Computed values

We ran B3LYP-D4/C-PCM with 12 explicit outer waters on the aqueous species Ce(C₅H₈NO₂)(H₂O)₇²⁺ (tricapped trigonal prismatic, doublet, ligand bound by 1 amine N and 1 carboxyl O; ligand, in any protonation state: L-prolinate) and found that its ⟨r(Ce–O_carboxyl)⟩ is 2.454 Å, its average Ce–N(amino) bond distance is 2.683 Å, its ⟨r(Ce–OH2)⟩ is 2.632 Å, its number of H-bonds donated to outer-shell waters is 13 and its hydrogen-bond number NHB (donor: outer waters, acceptor: solute) is 6.